formula & system & functional & mean bond length from Co to the ligand's phenolic O [Å] & Co–N(ligand ring) bond length (mean) [Å] & average Co–OH₂ bond length [Å] & total number of HBs donated to the outer solvating waters & total number of HBs accepted from the outer solvating waters \\
\hline
[Co(C9H6NO)(H2O)4]⁺ dissolved in water & octahedral, quartet, ligand bound by 1 phenolic O and 1 ring N; ligand, in any protonation state: 8-hydroxyquinolinate & B3LYP-D4/C-PCM with 12 explicit outer waters & 2.073 & 2.109 & 2.170 & 8 & 6 \\